First-principles data

- CaMg2S3O12 (P63/m, #176): GW (G0W0 from r²SCAN) calculated band gap 9.76 eV
- PtPd3Ca2Sb4 (P-4m2, #115): DFT-r2SCAN calculated band gap 0.00 eV